DFT results

InP (indium phosphide), O–Mg complex (OP–MgIn), charge state 0, C_3v symmetry
functional: r²SCAN
bond length Mg-O (at the defect, 64-site cell, one k-point): 2.107 Å
net spin moment: 0 μB